- triclinic Ti5TaC5 (space group No. 2), V_C× defect (site 3 of 3), 33-atom supercell, referenced to the pure elements: r²SCAN defect formation enthalpy ΔH_f 1.4 eV